one-shot HSE06 on r2SCAN+rVV10 orbitals and geometries predicts that a substrate-free HfO2 film 6 cation layers thick, cut parallel to the (010) plane of the monoclinic P21/c crystal (2 H2O adsorbed on each surface per 26 Å² cell) (remark: not checked against measurements) has an energy relative to the bulk monoclinic (P21/c) phase and free H2O at 0 K of -29.6 meV per cation. r2SCAN+rVV10 predicts that a free-standing (110) film of 4 cation layers cut from tetragonal (P42/nmc) Hf0.5Zr0.5O2 (indexed on a 3.6 × 3.6 × 5.2 Å cell, Hf and Zr in alternate planes, with 2 H2O taken up on each face per 26 Å² cell) (remark: not checked against measurements) has an energy relative to the bulk monoclinic (P21/c) phase and free H2O at 0 K of -2.2 meV per cation and an energy of the crystal that it was cut from relative to the bulk monoclinic (P21/c) phase of 94.9 meV per cation. LDA on r2SCAN+rVV10 geometries gives a free-standing (101) film of 8 cation layers cut from non-polar orthorhombic (Pbcn) ZrO2 (indexed on a 5.0 × 5.6 × 5.2 Å cell, with 3 H2O taken up on each face per 41 Å² cell) (remark: not checked against measurements; the Pbcn crystal isn't quite a minimum) an energy relative to the bulk monoclinic (P21/c) phase and free H2O at 0 K of 43.4 meV per cation.